ordered MoS₀.₅Se₁.₅ in P3m1, applied [11̄00]–[112̄0] shear of +1.5%; PBE+D3(BJ); mean distance to the nearest neighbour 2.479 Å; shortest distance from S to its first shell of neighbours 2.406 Å; longest distance from S to its first shell of neighbours 2.417 Å
BiSc2InN4 in P4/mmm, on the lattice of YSc2InN4; DFT-PBEsol; mean distance to the nearest neighbour 2.314 Å; mean distance from the Bi site to its 6 nearest neighbours 2.316 Å
Ba₂FeVO₆ in Pmm2, ε = -2.4% along [100], all other strain components zero; DFT-PBEsol; mean distance to the nearest neighbour 2.024 Å; shortest distance from V to its first shell of neighbours 1.719 Å; longest distance from V to its first shell of neighbours 1.904 Å
HfGeO₄ in P4̄m2, lattice fixed to that of HfSnO₄; DFT-PBE; mean distance to the nearest neighbour 2.003 Å; mean distance from the Ge site to its 4 nearest neighbours 1.990 Å
Zr₂InB in P6₃/mmc, lattice fixed to that of Zr₂InC; DFT-r2SCAN; mean distance to the nearest neighbour 2.537 Å; mean distance from the B site to its 6 nearest neighbours 2.338 Å
α-Cs₃Sb₂Cl₉ in P321, (112̄0) plane strained biaxially by -2.25%, remaining dimensions unchanged; DFT-PBE; mean distance to the nearest neighbour 2.849 Å; shortest distance from Cs to its first shell of neighbours 3.727 Å; longest distance from Cs to its first shell of neighbours 4.006 Å
Si₅C in I4̄m2, ε = +2% along [001], all other strain components zero; DFT-r2SCAN; mean distance to the nearest neighbour 2.182 Å; shortest distance from C to its first shell of neighbours 2.062 Å; longest distance from C to its first shell of neighbours 2.062 Å
GaSbTe₃, atomically thin sheet; DFT-PBEsol; mean distance to the nearest neighbour 2.846 Å; height between the outermost atoms 7.215 Å; lattice constant a 4.009 Å; lattice constant b 7.138 Å; mean distance from the Ga site to its 6 nearest neighbours 2.876 Å